First-principles data

gas-phase dissociation InCl(OtBu) → In(OtBu) + Cl by ωB97M-V//ωB97X-D3(BJ) (remark: not checked against measurements) -> bond dissociation energy at 0 K 2.07 eV
the gas-phase dissociation Si(NEt2)(OMe)3 → Si(OMe)3 + NEt2 by ωB97M-V//ωB97X-D3(BJ) (remark: not checked against measurements) -> bond dissociation energy at 0 K 4.43 eV
Ti(SH) + SH dissociation channel of the isolated Ti(SH)2 molecule by r2SCAN-D4//ωB97X-D3(BJ) (remark: not checked against measurements) -> bond dissociation energy at 0 K 3.71 eV
the gas-phase dissociation Te(tBu) → Te + tBu by ωB97M-V//ωB97X-D3(BJ) (remark: not checked against measurements) -> bond dissociation energy at 0 K 1.98 eV
gas-phase dissociation SnMe3Br → SnMe2Br + CH3 by r2SCAN-D4//ωB97X-D3(BJ) (remark: not checked against measurements) -> bond dissociation energy at 0 K 2.62 eV
the gas-phase dissociation FeI(CO)4 → FeI(CO)3 + CO by r2SCAN-D4//ωB97X-D3(BJ) (remark: not checked against measurements; a ground state's spin is unsure) -> bond dissociation energy at 0 K 1.42 eV
AsH2 + SiH3 dissociation channel of the isolated AsH2(SiH3) molecule by PBE0-D3(BJ)//ωB97X-D3(BJ) (remark: not checked against measurements) -> bond dissociation energy at 0 K 2.73 eV
SiHF2I → SiHF2 + I (gas phase) by PBE0-D3(BJ)//ωB97X-D3(BJ) (remark: not checked against measurements) -> bond dissociation energy at 0 K 3.31 eV
gas-phase dissociation Rh(thd) → Rh + thd, thd: 2,2,6,6-tetramethyl-3,5-heptanedionato by r2SCAN-D4//ωB97X-D3(BJ) (remark: not checked against measurements; a ground state's spin is unsure; an atom's spin-orbit lowering may be too small) -> bond dissociation energy at 0 K 3.47 eV
gas-phase dissociation TiCl3(NEt2) → TiCl2(NEt2) + Cl by r2SCAN-D4//ωB97X-D3(BJ) (remark: not checked against measurements) -> bond dissociation energy at 0 K 4.43 eV
gas-phase dissociation SbMe → Sb + CH3 by r2SCAN-D4//ωB97X-D3(BJ) (remark: not checked against measurements) -> bond dissociation energy at 0 K 1.99 eV
gas-phase dissociation IrCp(NH3) → IrCp + NH3 by r2SCAN-D4//ωB97X-D3(BJ) (remark: not checked against measurements) -> bond dissociation energy at 0 K 1.61 eV
the gas-phase dissociation OsO4 → OsO3 + O by CCSD(T)//ωB97X-D3(BJ) (remark: not checked against measurements; some of this molecule's thresholds have a large triples correction) -> bond dissociation energy at 0 K 4.43 eV
CuCl + CO dissociation channel of the isolated CuCl(CO) molecule by PBE0-D3(BJ)//ωB97X-D3(BJ) (remark: not checked against measurements) -> bond dissociation energy at 0 K 1.83 eV
the gas-phase dissociation Ir(CO)(NH3) → Ir(CO) + NH3 by B2GP-PLYP-D3(BJ)//ωB97X-D3(BJ) (remark: not checked against measurements) -> bond dissociation energy at 0 K 1.83 eV
the gas-phase dissociation MoO2F → MoO2 + F by ωB97M-V//ωB97X-D3(BJ) (remark: not checked against measurements) -> bond dissociation energy at 0 K 5.85 eV